* B2 caesium bromide (110) surface, t_film = 15.0 Å: DFT-PBE ionization energy 5.2 eV [experiment: CsBr (Pm-3m): ionisation energy = 7.29 eV (photoelectric threshold)]
* TaAsO₅ (P4/nmm, no. 129): DFT-PBE ε∞ (isotropic average) 4.388